Relaxed structures from a DFT study of a Ga vacancy near the interface of pseudomorphic Al0.25Ga0.75N on GaN(0001)

They can include metastable forms and reference structures, such as a clean host or a free molecule. Learned potentials proposed many of the starting structures, and made any amorphous part.

A periodic cell (Al20Ga139N160, net moment 3 μB), relaxed in HSE06:
319
Lattice="12.7344 0 0 0 11.0283 0 0 0 25.7721" pbc="T T T"
N 3.184 1.822 0.676
N 6.366 1.841 0.713
N 9.549 1.84 0.669
N 12.731 1.828 0.72
N 4.785 4.598 0.717
N 7.956 4.596 0.715
N 11.133 4.599 0.72
N 3.191 7.36 0.717
N 6.366 7.352 0.67
N 9.547 7.355 0.715
N 12.72 7.359 0.677
N 1.591 10.104 0.715
N 4.776 10.106 0.715
N 7.959 10.109 0.714
N 11.134 10.108 0.715
N 1.59 4.594 0.893
Ga 1.594 0.916 1.347
Ga 4.776 0.916 1.341
Ga 7.962 0.922 1.336
Ga 11.13 0.918 1.34
Ga 3.205 3.655 1.32
Ga 9.543 3.67 1.34
Ga 12.71 3.662 1.337
Ga 4.781 6.436 1.346
Ga 7.952 6.436 1.34
Ga 11.14 6.437 1.349
Ga 1.584 6.463 1.321
Ga 6.368 9.183 1.339
Ga 12.728 9.191 1.342
Ga 6.371 3.675 1.352
Ga 3.185 9.194 1.353
Ga 9.546 9.19 1.353
N 1.592 0.918 3.3
N 4.774 0.918 3.297
N 7.959 0.92 3.295
N 11.136 0.919 3.297
N 3.189 3.669 3.292
N 6.367 3.675 3.304
N 9.547 3.673 3.297
N 12.725 3.671 3.302
N 1.588 6.443 3.292
N 4.776 6.434 3.3
N 7.955 6.434 3.297
N 11.14 6.435 3.301
N 3.183 9.191 3.305
N 6.366 9.187 3.297
N 9.548 9.19 3.305
N 12.731 9.19 3.298
Ga 3.184 1.836 3.936
Ga 6.367 1.837 3.933
Ga 9.548 1.838 3.937
Ga 12.731 1.835 3.934
Ga 1.591 4.595 3.914
Ga 4.774 4.594 3.933
Ga 7.958 4.596 3.935
Ga 11.138 4.595 3.934
Ga 3.182 7.352 3.933
Ga 6.366 7.352 3.938
Ga 9.547 7.352 3.936
Ga 12.732 7.353 3.937
Ga 1.589 10.108 3.936
Ga 4.776 10.109 3.935
Ga 7.956 10.11 3.933
Ga 11.14 10.11 3.935
N 3.182 1.837 5.891
N 6.366 1.837 5.889
N 9.549 1.838 5.891
N 12.732 1.837 5.889
N 1.591 4.595 5.878
N 4.774 4.595 5.889
N 7.958 4.595 5.891
N 11.14 4.595 5.89
N 3.182 7.352 5.889
N 6.366 7.352 5.892
N 9.548 7.352 5.891
N 12.732 7.352 5.891
N 1.59 10.108 5.891
N 4.774 10.109 5.89
N 7.957 10.11 5.89
N 11.141 10.109 5.891
Ga 1.59 0.918 6.525
Ga 4.774 0.919 6.526
Ga 7.957 0.919 6.526
Ga 11.141 0.919 6.526
Ga 0 3.677 6.521
Ga 3.18 3.677 6.521
Ga 6.365 3.676 6.526
Ga 9.549 3.676 6.526
Ga 1.59 6.431 6.521
Ga 4.773 6.432 6.525
Ga 7.957 6.433 6.527
Ga 11.14 6.433 6.526
Ga 3.182 9.19 6.526
Ga 6.366 9.191 6.527
Ga 9.549 9.19 6.527
Ga 12.732 9.19 6.526
N 1.59 0.919 8.48
N 4.774 0.919 8.481
N 7.957 0.919 8.481
N 11.141 0.919 8.481
N -0.001 3.676 8.48
N 3.181 3.676 8.478
N 6.365 3.676 8.483
N 9.549 3.676 8.481
N 1.59 6.432 8.478
N 4.773 6.433 8.48
N 7.957 6.433 8.482
N 11.14 6.433 8.481
N 3.182 9.19 8.483
N 6.366 9.19 8.481
N 9.549 9.19 8.484
N 12.732 9.19 8.481
Ga 3.182 1.838 9.114
Ga 6.365 1.836 9.118
Ga 9.549 1.838 9.115
Ga 12.733 1.837 9.116
Ga 1.591 4.595 9.116
Ga 4.772 4.595 9.116
Ga 7.958 4.595 9.118
Ga 11.14 4.595 9.116
Ga -0.001 7.351 9.114
Ga 3.182 7.35 9.116
Ga 6.365 7.352 9.115
Ga 9.549 7.351 9.118
Ga 1.589 10.11 9.117
Ga 4.775 10.11 9.117
Ga 7.956 10.11 9.118
Ga 11.142 10.11 9.118
N 3.182 1.838 11.068
N 6.366 1.835 11.074
N 9.549 1.838 11.069
N 12.733 1.835 11.073
N 1.593 4.596 11.073
N 4.771 4.596 11.073
N 7.96 4.596 11.074
N 11.139 4.596 11.073
N 3.182 7.349 11.073
N 9.55 7.349 11.074
N -0.001 7.352 11.068
N 6.366 7.352 11.069
N 1.588 10.111 11.074
N 4.777 10.11 11.074
N 7.955 10.111 11.074
N 11.143 10.11 11.074
Ga 1.592 0.92 11.711
Ga 4.772 0.92 11.711
Ga 7.96 0.92 11.712
Ga 11.139 0.92 11.711
Ga 3.182 3.674 11.711
Ga 6.366 3.676 11.7
Ga 9.549 3.674 11.711
Ga 12.733 3.676 11.7
Ga 1.588 6.434 11.711
Ga 4.776 6.434 11.711
Ga 7.955 6.434 11.711
Ga 11.143 6.434 11.711
Ga 3.182 9.19 11.7
Ga 6.366 9.188 11.712
Ga 9.549 9.19 11.7
Ga 12.733 9.188 11.711
N 6.366 3.676 13.648
N 12.733 3.676 13.647
N 3.182 9.19 13.647
N 9.549 9.19 13.648
N 1.621 0.936 13.671
N 4.744 0.936 13.671
N 7.988 0.936 13.672
N 11.111 0.936 13.672
N 3.182 3.641 13.671
N 9.549 3.641 13.672
N 1.56 6.45 13.671
N 4.804 6.45 13.671
N 7.928 6.45 13.671
N 11.171 6.45 13.671
N 6.366 9.156 13.672
N 12.733 9.155 13.671
Al 3.183 1.838 14.274
Ga 6.366 1.84 14.288
Al 9.549 1.838 14.274
Ga 12.733 1.84 14.288
Ga 1.589 4.594 14.287
Ga 4.776 4.594 14.287
Ga 7.956 4.594 14.288
Ga 11.143 4.594 14.287
Al -0.001 7.352 14.273
Ga 3.183 7.354 14.287
Al 6.366 7.352 14.274
Ga 9.549 7.354 14.288
Ga 1.592 10.108 14.287
Ga 4.773 10.108 14.288
Ga 7.959 10.109 14.289
Ga 11.139 10.108 14.288
N 3.183 1.837 16.168
N 9.549 1.838 16.169
N 6.367 1.873 16.244
N 12.733 1.873 16.244
N 1.56 4.577 16.243
N 4.805 4.577 16.243
N 7.928 4.578 16.244
N 11.171 4.577 16.244
N -0.001 7.353 16.168
N 3.183 7.387 16.243
N 6.367 7.353 16.168
N 9.549 7.388 16.243
N 1.621 10.091 16.242
N 4.744 10.092 16.244
N 7.988 10.092 16.245
N 11.111 10.092 16.244
Ga 1.598 0.922 16.845
Ga 4.768 0.923 16.847
Ga 7.965 0.924 16.849
Ga 11.133 0.923 16.847
Ga 3.183 3.667 16.845
Al 6.367 3.676 16.843
Ga 9.549 3.667 16.847
Al 12.733 3.676 16.842
Ga 1.584 6.438 16.845
Ga 4.782 6.438 16.845
Ga 7.951 6.437 16.848
Ga 11.148 6.438 16.845
Al 3.183 9.191 16.843
Ga 6.366 9.182 16.848
Al 9.549 9.191 16.844
Ga 12.733 9.183 16.847
N -0.001 3.676 18.735
N 6.367 3.676 18.735
N 3.183 9.191 18.734
N 9.549 9.191 18.737
N 1.624 0.935 18.801
N 4.743 0.937 18.804
N 7.99 0.939 18.807
N 11.108 0.937 18.803
N 3.183 3.638 18.802
N 9.549 3.638 18.803
N 1.558 6.452 18.802
N 4.809 6.453 18.8
N 7.926 6.452 18.805
N 11.172 6.454 18.8
N 6.366 9.154 18.805
N 12.733 9.154 18.803
Ga 0 1.842 19.403
Al 3.182 1.836 19.404
Ga 6.366 1.846 19.411
Al 9.55 1.839 19.41
Ga 1.586 4.592 19.4
Ga 4.783 4.593 19.405
Ga 7.951 4.591 19.41
Ga 11.146 4.594 19.402
Ga 3.185 7.361 19.404
Al 6.367 7.353 19.407
Ga 9.549 7.361 19.409
Al 12.731 7.353 19.403
Ga 1.597 10.104 19.41
Ga 4.767 10.105 19.41
Ga 7.965 10.107 19.41
Ga 11.134 10.106 19.41
N 3.179 1.834 21.291
N 9.552 1.841 21.3
N 6.367 7.354 21.297
N 12.729 7.35 21.29
N 0.004 1.871 21.358
N 6.364 1.877 21.37
N 1.562 4.578 21.364
N 4.808 4.58 21.359
N 7.926 4.577 21.368
N 11.174 4.582 21.357
N 3.186 7.387 21.359
N 9.549 7.392 21.367
N 1.622 10.085 21.369
N 4.741 10.09 21.368
N 7.99 10.094 21.368
N 11.109 10.092 21.368
Al 0.006 3.679 21.948
Ga 1.599 0.92 21.97
Ga 4.763 0.924 21.972
Ga 7.966 0.927 21.972
Ga 11.138 0.926 21.973
Ga 3.175 3.672 21.959
Al 6.363 3.679 21.973
Ga 9.554 3.671 21.973
Ga 1.584 6.427 21.957
Ga 4.782 6.437 21.966
Ga 7.95 6.438 21.97
Ga 11.148 6.438 21.968
Al 3.183 9.185 21.973
Ga 6.366 9.183 21.97
Al 9.549 9.193 21.972
Ga 12.731 9.177 21.972
N 12.578 3.586 23.813
N 1.624 0.922 23.93
N 4.747 0.926 23.931
N 7.993 0.943 23.93
N 11.106 0.935 23.931
N 3.354 3.532 23.872
N 9.545 3.643 23.931
N 6.374 3.68 23.867
N 4.818 6.458 23.927
N 7.922 6.454 23.928
N 11.162 6.458 23.929
N 1.552 6.654 23.871
N 6.371 9.15 23.928
N 3.19 9.193 23.868
N 9.545 9.192 23.866
N 12.72 9.157 23.931
Ga 0.014 1.824 24.548
Ga 6.364 1.847 24.53
Al 9.553 1.844 24.54
Ga 4.791 4.614 24.544
Ga 7.954 4.596 24.533
Ga 11.139 4.615 24.549
Ga 3.209 7.355 24.545
Al 6.372 7.355 24.541
Ga 9.54 7.362 24.533
Ga 1.593 10.091 24.532
Ga 4.778 10.101 24.533
Ga 7.962 10.112 24.531
Ga 11.127 10.111 24.533
Al 3.176 1.798 24.558
Al 12.694 7.363 24.559

A periodic cell (Al20Ga139N160, net moment 1 μB), relaxed in HSE06:
319
Lattice="12.7344 0 0 0 11.0283 0 0 0 25.7721" pbc="T T T"
N 3.18 1.823 0.674
N 6.363 1.84 0.713
N 9.545 1.837 0.668
N 12.728 1.826 0.716
N 4.783 4.598 0.718
N 7.951 4.596 0.714
N 11.131 4.596 0.716
N 3.189 7.358 0.718
N 6.362 7.35 0.67
N 9.544 7.352 0.715
N 12.719 7.355 0.675
N 1.589 10.102 0.715
N 4.774 10.104 0.713
N 7.956 10.107 0.713
N 11.131 10.103 0.715
N 1.593 4.595 0.974
Ga 1.583 0.917 1.342
Ga 4.777 0.913 1.341
Ga 7.963 0.92 1.334
Ga 11.129 0.916 1.332
Ga 3.228 3.638 1.343
Ga 12.684 3.647 1.341
Ga 9.543 3.67 1.332
Ga 7.951 6.434 1.339
Ga 11.134 6.427 1.343
Ga 1.58 6.491 1.343
Ga 6.368 9.182 1.339
Ga 12.723 9.192 1.341
Ga 6.375 3.672 1.353
Ga 4.782 6.437 1.351
Ga 3.183 9.2 1.354
Ga 9.544 9.187 1.35
N 1.59 0.917 3.299
N 4.772 0.917 3.296
N 7.957 0.918 3.294
N 11.135 0.917 3.294
N 3.189 3.667 3.301
N 6.365 3.674 3.304
N 9.545 3.672 3.294
N 12.724 3.67 3.307
N 1.587 6.443 3.302
N 4.774 6.433 3.302
N 7.953 6.433 3.297
N 11.139 6.433 3.3
N 3.181 9.19 3.305
N 6.364 9.186 3.296
N 9.546 9.188 3.304
N 12.729 9.188 3.297
Ga 3.181 1.829 3.941
Ga 6.366 1.835 3.934
Ga 9.547 1.837 3.934
Ga 12.728 1.831 3.934
Ga 1.587 4.593 3.924
Ga 4.777 4.595 3.94
Ga 7.958 4.594 3.934
Ga 11.134 4.594 3.934
Ga 3.184 7.354 3.94
Ga 6.367 7.352 3.94
Ga 9.546 7.351 3.935
Ga 12.725 7.354 3.941
Ga 1.587 10.107 3.936
Ga 4.775 10.107 3.936
Ga 7.955 10.109 3.933
Ga 11.137 10.109 3.933
N 3.181 1.836 5.893
N 6.364 1.837 5.889
N 9.548 1.837 5.889
N 12.732 1.835 5.89
N 1.59 4.594 5.883
N 4.773 4.595 5.892
N 7.957 4.594 5.89
N 11.139 4.594 5.89
N 3.182 7.351 5.892
N 6.365 7.351 5.893
N 9.547 7.351 5.89
N 12.731 7.351 5.893
N 1.589 10.107 5.89
N 4.773 10.108 5.89
N 7.956 10.108 5.889
N 11.14 10.108 5.889
Ga 1.588 0.917 6.527
Ga 4.774 0.918 6.528
Ga 7.957 0.918 6.526
Ga 11.139 0.918 6.526
Ga 3.18 3.676 6.525
Ga 6.366 3.674 6.527
Ga 9.548 3.675 6.526
Ga 12.732 3.675 6.523
Ga 1.589 6.431 6.525
Ga 4.773 6.432 6.529
Ga 7.957 6.431 6.527
Ga 11.138 6.431 6.527
Ga 3.181 9.19 6.528
Ga 6.365 9.19 6.527
Ga 9.548 9.189 6.526
Ga 12.731 9.19 6.527
N 1.589 0.918 8.481
N 4.774 0.918 8.481
N 7.957 0.918 8.48
N 11.14 0.918 8.48
N 3.181 3.676 8.479
N 6.365 3.675 8.484
N 9.549 3.675 8.48
N 12.733 3.676 8.481
N 1.59 6.432 8.479
N 4.773 6.432 8.482
N 7.957 6.432 8.481
N 11.14 6.432 8.481
N 3.182 9.19 8.484
N 6.365 9.19 8.481
N 9.548 9.19 8.483
N 12.732 9.19 8.481
Ga 3.182 1.837 9.115
Ga 6.366 1.836 9.119
Ga 9.549 1.837 9.115
Ga 12.732 1.836 9.117
Ga 1.591 4.595 9.118
Ga 4.772 4.595 9.118
Ga 7.958 4.595 9.118
Ga 11.14 4.595 9.117
Ga 3.181 7.35 9.118
Ga 6.365 7.352 9.117
Ga 9.549 7.35 9.118
Ga 12.732 7.351 9.115
Ga 1.588 10.109 9.119
Ga 4.775 10.109 9.119
Ga 7.956 10.109 9.118
Ga 11.141 10.109 9.118
N 3.182 1.838 11.068
N 6.366 1.835 11.074
N 9.549 1.838 11.068
N 12.733 1.835 11.073
N 1.593 4.596 11.073
N 4.772 4.596 11.074
N 7.96 4.596 11.074
N 11.139 4.596 11.073
N 3.182 7.349 11.074
N 9.549 7.349 11.074
N -0.001 7.352 11.068
N 6.366 7.352 11.069
N 1.588 10.11 11.074
N 4.777 10.11 11.074
N 7.955 10.11 11.074
N 11.143 10.11 11.073
Ga 1.592 0.92 11.712
Ga 4.772 0.92 11.712
Ga 7.96 0.92 11.713
Ga 11.139 0.92 11.712
Ga 3.182 3.673 11.712
Ga 6.366 3.676 11.701
Ga 9.55 3.673 11.712
Ga 12.733 3.676 11.7
Ga 1.588 6.434 11.712
Ga 4.776 6.434 11.712
Ga 7.956 6.434 11.712
Ga 11.143 6.434 11.712
Ga 3.182 9.19 11.701
Ga 6.366 9.188 11.713
Ga 9.549 9.19 11.701
Ga 12.732 9.188 11.712
N -0.001 3.676 13.646
N 6.366 3.676 13.648
N 3.183 9.19 13.647
N 9.549 9.191 13.647
N 1.621 0.937 13.671
N 4.745 0.936 13.671
N 7.988 0.936 13.671
N 11.111 0.936 13.67
N 3.183 3.641 13.671
N 9.55 3.641 13.671
N 1.56 6.45 13.671
N 4.805 6.45 13.672
N 7.928 6.45 13.671
N 11.171 6.451 13.671
N 6.367 9.156 13.672
N 12.733 9.155 13.671
Al 3.183 1.838 14.274
Ga 6.367 1.84 14.289
Al 9.55 1.838 14.275
Ga 12.733 1.84 14.287
Ga 1.589 4.594 14.288
Ga 4.776 4.594 14.288
Ga 7.957 4.594 14.289
Ga 11.143 4.594 14.287
Ga 3.182 7.354 14.288
Al 6.367 7.352 14.274
Ga 9.55 7.354 14.288
Al 12.733 7.352 14.274
Ga 1.592 10.108 14.287
Ga 4.773 10.108 14.288
Ga 7.96 10.109 14.29
Ga 11.139 10.109 14.289
N 3.184 1.838 16.168
N 9.55 1.838 16.168
N -0.001 1.873 16.241
N 6.368 1.873 16.244
N 1.561 4.578 16.242
N 4.806 4.577 16.244
N 7.929 4.578 16.243
N 11.172 4.578 16.241
N -0.001 7.353 16.168
N 3.183 7.388 16.243
N 6.368 7.353 16.168
N 9.55 7.388 16.243
N 1.621 10.092 16.241
N 4.745 10.091 16.243
N 7.989 10.093 16.245
N 11.111 10.092 16.243
Ga 1.597 0.923 16.846
Ga 4.769 0.923 16.846
Ga 7.967 0.924 16.85
Ga 11.135 0.924 16.849
Ga 3.183 3.667 16.846
Al 6.369 3.676 16.843
Ga 9.551 3.668 16.849
Al 12.733 3.676 16.842
Ga 1.583 6.438 16.845
Ga 4.783 6.438 16.843
Ga 7.952 6.437 16.848
Ga 11.148 6.437 16.846
Al 3.182 9.192 16.842
Ga 6.367 9.182 16.848
Al 9.55 9.191 16.845
Ga 12.733 9.183 16.846
N -0.001 3.676 18.731
N 6.37 3.675 18.734
N 3.183 9.193 18.733
N 9.55 9.191 18.736
N 1.623 0.936 18.799
N 4.745 0.937 18.802
N 7.992 0.939 18.806
N 11.11 0.939 18.803
N 3.184 3.638 18.803
N 9.552 3.639 18.803
N 1.558 6.453 18.802
N 4.81 6.454 18.799
N 7.927 6.452 18.804
N 11.172 6.452 18.798
N 6.367 9.153 18.805
N 12.732 9.155 18.802
Ga 0 1.848 19.413
Al 3.182 1.833 19.399
Ga 6.368 1.846 19.409
Al 9.553 1.84 19.412
Ga 1.581 4.589 19.402
Ga 4.786 4.593 19.399
Ga 7.956 4.59 19.411
Ga 11.151 4.591 19.413
Ga 3.186 7.362 19.399
Al 6.369 7.353 19.406
Ga 9.551 7.36 19.409
Al 12.728 7.354 19.399
Ga 1.596 10.106 19.409
Ga 4.768 10.105 19.408
Ga 7.967 10.107 19.41
Ga 11.134 10.109 19.412
N 3.181 1.83 21.286
N 9.553 1.841 21.301
N 6.367 7.353 21.297
N 12.726 7.353 21.286
N 0.006 1.875 21.36
N 6.365 1.876 21.369
N 1.562 4.577 21.364
N 4.811 4.58 21.355
N 7.929 4.576 21.368
N 11.178 4.582 21.36
N 3.188 7.389 21.355
N 9.548 7.391 21.367
N 1.622 10.086 21.368
N 4.742 10.089 21.367
N 7.99 10.093 21.368
N 11.108 10.093 21.368
Ga 3.174 3.67 21.928
Ga 1.58 6.428 21.928
Ga 1.593 0.923 21.971
Ga 4.765 0.923 21.966
Ga 7.97 0.927 21.971
Ga 11.143 0.931 21.981
Al 0.004 3.678 22.025
Al 6.368 3.678 21.968
Ga 9.562 3.671 21.98
Ga 4.783 6.438 21.959
Ga 7.952 6.436 21.968
Ga 11.147 6.433 21.97
Al 3.181 9.188 21.968
Ga 6.368 9.183 21.967
Al 9.55 9.191 21.972
Ga 12.728 9.179 21.967
N 3.4 3.507 23.849
N 1.552 6.705 23.849
N 1.619 0.923 23.93
N 4.748 0.925 23.928
N 7.99 0.939 23.93
N 11.1 0.927 23.934
N 9.537 3.641 23.934
N 12.67 3.637 23.85
N 6.371 3.677 23.866
N 4.816 6.458 23.926
N 7.918 6.451 23.928
N 11.159 6.452 23.929
N 6.369 9.148 23.928
N 3.186 9.197 23.867
N 9.542 9.184 23.867
N 12.718 9.157 23.928
Ga 6.368 1.843 24.528
Al 9.555 1.844 24.534
Ga 0.004 1.888 24.519
Ga 4.815 4.621 24.549
Ga 7.965 4.593 24.529
Ga 11.191 4.574 24.52
Ga 3.225 7.374 24.548
Al 6.376 7.356 24.54
Ga 9.541 7.352 24.529
Ga 1.582 10.1 24.529
Ga 4.78 10.1 24.53
Ga 7.964 10.109 24.528
Ga 11.122 10.117 24.529
Al 3.171 1.773 24.556
Al 12.669 7.372 24.557

A periodic cell (Al20Ga139N160, charge -1, net moment 2 μB), relaxed in HSE06:
319
Lattice="12.7344 0 0 0 11.0283 0 0 0 25.7721" pbc="T T T"
N 3.184 1.828 0.683
N 6.366 1.841 0.72
N 9.548 1.838 0.672
N 12.732 1.836 0.718
N 4.788 4.598 0.729
N 7.956 4.594 0.723
N 11.14 4.595 0.718
N 3.192 7.364 0.729
N 6.366 7.353 0.676
N 9.547 7.353 0.721
N 12.725 7.357 0.684
N 1.591 10.106 0.721
N 4.775 10.109 0.722
N 7.959 10.108 0.719
N 11.136 10.106 0.723
N 1.611 4.607 0.829
Ga 1.586 0.928 1.341
Ga 4.769 0.925 1.346
Ga 7.966 0.924 1.337
Ga 11.144 0.929 1.332
Ga 0.045 3.702 1.3
Ga 3.153 3.691 1.32
Ga 9.562 3.674 1.333
Ga 1.588 6.4 1.32
Ga 7.954 6.434 1.342
Ga 11.147 6.424 1.341
Ga 6.367 9.185 1.342
Ga 12.731 9.183 1.345
Ga 6.369 3.676 1.359
Ga 4.777 6.435 1.353
Ga 3.18 9.194 1.359
Ga 9.55 9.188 1.353
N 1.594 0.919 3.303
N 4.778 0.917 3.304
N 7.96 0.92 3.299
N 11.137 0.919 3.298
N 3.204 3.663 3.315
N 6.372 3.676 3.313
N 9.548 3.674 3.298
N 12.723 3.67 3.307
N 4.778 6.436 3.309
N 7.956 6.435 3.302
N 11.142 6.436 3.304
N 1.591 6.459 3.315
N 3.186 9.196 3.313
N 6.368 9.187 3.302
N 9.548 9.19 3.309
N 12.731 9.193 3.304
Ga 3.185 1.841 3.935
Ga 6.368 1.838 3.933
Ga 9.552 1.84 3.93
Ga 12.732 1.846 3.923
Ga 1.593 4.597 3.883
Ga 4.774 4.591 3.936
Ga 7.963 4.595 3.932
Ga 11.148 4.59 3.924
Ga 9.552 7.35 3.932
Ga 0.002 7.354 3.935
Ga 3.179 7.354 3.936
Ga 6.367 7.352 3.939
Ga 1.589 10.113 3.933
Ga 4.777 10.111 3.935
Ga 7.958 10.111 3.932
Ga 11.142 10.113 3.93
N -0.001 1.836 5.892
N 3.184 1.834 5.898
N 6.368 1.838 5.894
N 9.55 1.839 5.892
N 1.593 4.596 5.876
N 4.779 4.598 5.899
N 7.96 4.596 5.894
N 11.14 4.597 5.892
N 3.187 7.355 5.899
N 6.369 7.354 5.897
N 9.549 7.353 5.894
N 12.731 7.355 5.898
N 1.591 10.109 5.895
N 4.777 10.11 5.895
N 7.958 10.111 5.893
N 11.141 10.11 5.893
Ga 1.59 0.919 6.521
Ga 4.775 0.92 6.525
Ga 7.959 0.92 6.523
Ga 11.144 0.921 6.52
Ga 0.004 3.679 6.509
Ga 3.179 3.679 6.512
Ga 6.368 3.677 6.524
Ga 9.553 3.678 6.521
Ga 1.591 6.428 6.511
Ga 4.775 6.434 6.525
Ga 7.96 6.433 6.524
Ga 11.142 6.432 6.521
Ga 3.183 9.191 6.525
Ga 6.367 9.191 6.525
Ga 9.551 9.191 6.522
Ga 12.733 9.191 6.523
N 1.591 0.919 8.482
N 4.776 0.919 8.484
N 7.958 0.919 8.482
N 11.141 0.919 8.481
N 0 3.677 8.478
N 3.183 3.677 8.477
N 6.367 3.676 8.486
N 9.55 3.676 8.482
N 1.591 6.433 8.477
N 4.776 6.434 8.485
N 7.959 6.433 8.483
N 11.141 6.433 8.482
N -0.001 9.192 8.483
N 3.183 9.191 8.487
N 6.367 9.191 8.484
N 9.55 9.191 8.484
Ga -0.001 1.839 9.11
Ga 3.183 1.84 9.109
Ga 6.367 1.837 9.115
Ga 9.55 1.838 9.111
Ga 1.592 4.596 9.109
Ga 4.772 4.595 9.112
Ga 7.96 4.596 9.115
Ga 11.142 4.595 9.111
Ga 0 7.352 9.108
Ga 3.182 7.35 9.112
Ga 6.367 7.352 9.114
Ga 9.551 7.351 9.115
Ga 1.59 10.111 9.114
Ga 4.776 10.11 9.116
Ga 7.957 10.11 9.115
Ga 11.143 10.111 9.114
N 3.183 1.838 11.067
N 6.367 1.835 11.074
N 9.55 1.838 11.068
N 12.733 1.836 11.071
N 1.593 4.596 11.07
N 4.772 4.596 11.073
N 7.96 4.597 11.074
N 11.139 4.596 11.071
N 3.183 7.349 11.072
N 9.55 7.35 11.073
N -0.001 7.352 11.066
N 6.366 7.353 11.069
N 1.588 10.111 11.073
N 4.777 10.111 11.075
N 7.955 10.111 11.074
N 11.143 10.111 11.073
Ga 1.593 0.921 11.707
Ga 4.772 0.92 11.709
Ga 7.96 0.92 11.71
Ga 11.14 0.92 11.708
Ga -0.001 3.676 11.695
Ga 3.182 3.674 11.707
Ga 6.366 3.676 11.698
Ga 9.55 3.674 11.708
Ga 1.588 6.434 11.707
Ga 4.776 6.434 11.709
Ga 7.956 6.434 11.71
Ga 11.144 6.434 11.707
Ga 3.182 9.19 11.697
Ga 6.366 9.188 11.711
Ga 9.55 9.191 11.698
Ga 12.733 9.188 11.708
N 6.365 3.676 13.646
N 12.733 3.676 13.644
N 3.182 9.19 13.645
N 9.548 9.19 13.646
N 1.621 0.936 13.668
N 4.744 0.936 13.67
N 7.987 0.936 13.67
N 11.11 0.936 13.668
N 3.182 3.641 13.668
N 9.549 3.641 13.669
N 1.56 6.45 13.668
N 4.804 6.45 13.67
N 7.927 6.45 13.67
N 11.171 6.451 13.668
N 6.366 9.155 13.671
N 12.732 9.155 13.668
Al 3.182 1.838 14.272
Ga 6.366 1.839 14.288
Al 9.549 1.838 14.273
Ga 12.732 1.839 14.285
Ga 1.588 4.594 14.285
Ga 4.776 4.594 14.287
Ga 7.956 4.594 14.287
Ga 11.142 4.594 14.285
Ga 3.182 7.354 14.286
Al 6.366 7.352 14.273
Ga 9.549 7.354 14.287
Al 12.733 7.352 14.271
Ga 1.591 10.108 14.285
Ga 4.772 10.108 14.287
Ga 7.959 10.108 14.289
Ga 11.139 10.108 14.287
N 3.183 1.837 16.165
N 9.548 1.837 16.165
N 6.366 1.872 16.242
N 12.732 1.871 16.238
N 1.56 4.577 16.239
N 4.804 4.577 16.241
N 7.926 4.578 16.241
N 11.17 4.577 16.238
N 3.182 7.387 16.241
N 6.366 7.353 16.167
N 9.547 7.388 16.24
N 12.732 7.352 16.164
N 1.62 10.09 16.238
N 4.744 10.091 16.242
N 7.987 10.092 16.244
N 11.109 10.091 16.24
Ga 1.597 0.921 16.845
Ga 4.767 0.922 16.849
Ga 11.132 0.922 16.848
Ga 3.181 3.666 16.846
Al 6.366 3.675 16.844
Ga 9.548 3.666 16.848
Al 12.731 3.675 16.84
Ga 1.582 6.437 16.846
Ga 4.782 6.437 16.846
Ga 11.146 6.437 16.844
Al 3.181 9.19 16.843
Al 9.549 9.19 16.846
Ga 12.732 9.182 16.847
Ga 7.965 0.924 16.852
Ga 7.95 6.437 16.85
Ga 6.365 9.181 16.851
N 6.366 3.674 18.733
N 12.73 3.674 18.726
N 3.181 9.191 18.732
N 9.547 9.19 18.735
N 1.623 0.933 18.793
N 4.743 0.935 18.802
N 7.989 0.938 18.806
N 11.105 0.936 18.798
N 3.181 3.636 18.799
N 9.546 3.636 18.798
N 1.556 6.452 18.799
N 4.808 6.452 18.798
N 7.924 6.45 18.804
N 11.17 6.454 18.793
N 6.365 9.152 18.805
N 12.73 9.154 18.8
Al 3.179 1.832 19.403
Ga 6.365 1.846 19.416
Al 9.551 1.839 19.416
Ga 12.732 1.842 19.409
Ga 1.577 4.587 19.404
Ga 4.782 4.591 19.405
Ga 7.952 4.589 19.417
Ga 11.145 4.592 19.408
Ga 3.183 7.36 19.405
Al 6.366 7.351 19.412
Ga 9.549 7.359 19.415
Al 12.726 7.353 19.402
Ga 1.595 10.104 19.415
Ga 4.765 10.104 19.414
Ga 7.965 10.106 19.416
Ga 11.132 10.107 19.417
N 3.178 1.829 21.285
N 9.551 1.84 21.301
N 0.003 1.863 21.345
N 11.166 4.585 21.344
N 6.364 7.352 21.299
N 12.724 7.351 21.284
N 6.362 1.875 21.371
N 1.554 4.573 21.359
N 4.805 4.579 21.355
N 7.923 4.575 21.368
N 3.185 7.387 21.356
N 9.545 7.39 21.367
N 1.62 10.083 21.369
N 4.739 10.088 21.369
N 7.988 10.092 21.371
N 11.106 10.09 21.368
Ga 3.165 3.669 21.939
Ga 1.575 6.421 21.938
Ga 1.59 0.922 21.978
Ga 4.759 0.924 21.978
Ga 7.968 0.928 21.98
Ga 11.142 0.93 21.991
Al 6.362 3.678 21.979
Ga 9.56 3.671 21.991
Al 12.719 3.667 22.01
Ga 4.778 6.435 21.971
Ga 7.949 6.434 21.977
Ga 11.146 6.43 21.977
Al 3.178 9.184 21.978
Ga 6.365 9.182 21.977
Al 9.548 9.19 21.98
Ga 12.726 9.175 21.978
N 3.403 3.506 23.849
N 12.61 3.603 23.805
N 1.554 6.711 23.849
N 1.618 0.923 23.93
N 4.744 0.926 23.934
N 7.987 0.938 23.934
N 11.094 0.915 23.937
N 9.524 3.641 23.937
N 6.365 3.678 23.871
N 4.813 6.457 23.93
N 7.916 6.451 23.932
N 11.16 6.452 23.929
N 6.367 9.148 23.933
N 3.186 9.196 23.872
N 9.54 9.181 23.872
N 12.718 9.153 23.933
Ga 6.364 1.845 24.538
Al 9.556 1.844 24.539
Ga 0.001 1.894 24.527
Ga 7.958 4.59 24.541
Ga 11.195 4.567 24.528
Ga 9.543 7.348 24.538
Al 6.372 7.354 24.549
Ga 1.582 10.102 24.539
Ga 4.775 10.102 24.542
Ga 7.963 10.108 24.536
Ga 11.123 10.112 24.54
Al 3.165 1.783 24.574
Ga 4.803 4.62 24.569
Ga 3.218 7.369 24.568
Al 12.675 7.363 24.574
